formula, symmetry, system, theory, remark, ⁷⁵As NQCC [MHz], Voronoi atomic spin population ρ [electrons]
zinc-blende GaAs, F-43m, "Ga-on-As antisite adjacent to a Ga-on-As antisite (Ga_{As}–Ga_{As}), charge 0, spin 1, about Cs symmetry, nucleus: As with 4 Ga at 2.45 to 2.47 Å, 3.98 Å from the atom with the most spin", r2SCAN on HSE06 geometries, the ground state is unsure, -5.63, 0.052